Computed values

We ran the relaxation of a second structure type (r2SCAN+rVV10) on hexagonal As1 Hg1 Rb1 (P63/mmc, #194) and found that its theoretical half-Heusler KS band gap Eg^KS is 0.00 eV.